Computed values

Q: What does r²SCAN give for AgAuCu2Co2Sn2 (Pmmm) ((2,2) superlattice)?
A: The net magnetic moment μ is 0.42 μB/atom.

Q: What does GGA-PBEsol give for KGdSeS (P2/m)?
A: The mean atomic volume is 27.2 Å3/atom.

Task: estimate the LDA result for Zr2Sc2Co3Ga (P4mm) ((2,2) superlattice).
Answer: electronic density of states near the Fermi level (within about 0.4 eV) 0.780 states/eV per atom, spin polarization near E_F 1.80 % and largest on-site spin moment 0.463 Bohr magnetons

Task: estimate the HSE result for Zn2SiGeP4 (Pm) ((1,1) superlattice).
Answer: electronic density of states near the Fermi level (within about 0.4 eV) 0.053 states/eV per atom

Q: What does r²SCAN give for SrNiS3 (P63/mmc) (remark: doubtful: the average over energy may be far from the value at the Fermi level itself, and can even change the other way)?
A: The electronic density of states near the Fermi level (within about 0.4 eV) is 0.392 states/eV per atom.

Task: estimate the SevenNet-l3i5 (machine-learned potential) result for Li2RuIrNi2Ga2 (P-4m2) (1 + 1 superlattice).
Answer: mean atomic volume 12.5 Å3/atom

Q: What does PET-OMAD-S (machine-learned potential) give for Pb3SnSe2S2 (Pmm2) ((1,1) superlattice) (remark: doubtful)?
A: The heat of formation is -0.50 eV/atom.

Task: estimate the SOGGA11-X result for RbCuC2 (P4/mmm).
Answer: theoretical energy gap 4.91 eV

Task: estimate the PET-MAD-S 1.6 (machine-learned potential) result for Hf2Au2InGa (R3m) (2 + 2 superlattice).
Answer: isotropic shear modulus μ (Hill approximation) 36.63 GPa, Young's modulus (Voigt–Reuss–Hill average) 100.1 GPa, VRH Poisson's ratio 0.367, polycrystalline longitudinal sound velocity 3.763 km s⁻¹, aggregate shear-wave velocity V_S 1.727 km s⁻¹ and elastic Debye temperature θ_D 209.7 K

Task: estimate the TPSS result for chalcopyrite magnesium silicon arsenide (remark: doubtful: it includes the strain energy of another functional's geometry).
Answer: heat of formation -0.34 eV/atom

Task: estimate the HISS result for RuPtCoNi2Al3 (R3m) ((1,1) superlattice).
Answer: net magnetic moment μ 0.53 μB/atom

Task: estimate the GGA-PBEsol result for HfNbPt2Si2 (Pmn2_1).
Answer: heat of formation -1.02 eV/atom

Q: What does TASK give for La2Ir2Zn (Immm)?
A: The electronic density of states near the Fermi level (within about 0.4 eV) is 0.530 states/eV per atom.

Task: estimate the HSE06+D3 result for a two-dimensional structure of lutetium oxybromide (bilayer, parallel stacking, Br over O).
Answer: theoretical lowest direct bandgap 5.227 eV and interlayer binding energy of the bilayer 0.183 J/m²

Task: estimate the GGA-PBEsol result for MgTaPtAu (P4/mmm) ((2,2) superlattice).
Answer: K_0 156 GPa

Task: estimate the BEEF-vdW result for D019 Ti3Sn (P63/mmc).
Answer: spectral reflectance at 589 nm 53.49 %, refractive index at 589 nm 3.144, imaginary refractive index (589 nm) 3.141, refractive index at 193 nm 1.236 and imaginary refractive index (193 nm) 2.366